formula  case  method  remark  result
amorphous In-Ga-Zn oxide (In:Ga:Zn = 3:2:1)  In atom (with a share of the trapped electrons; neighbours O at 2.13, 2.20, 2.22, 2.28 and 2.59 Å; nearest metal In at 2.87 Å; 2.07 Å from the defect) at an O vacancy (charge 0; the missing O was bonded to 2 In and 2 Ga; nearest metals In at 2.1 Å, In at 2.1 Å, Ga at 2.1 Å, Ga at 2.4 Å and In at 3.5 Å)  LAK ΔSCF on r2SCAN geometries  not checked against measurements; a learned potential made the glass  In 3d chemical shift in binding energy, referenced to the average of all In sites in the defect-free film -0.50 eV
the gas-phase reaction TeH(OEt) → TeH(OH) + C2H4  -  r2SCAN-D4//PBE0-D3(BJ)  not checked against measurements  Δ‡H at 298 K (one step) 213.3 kJ/mol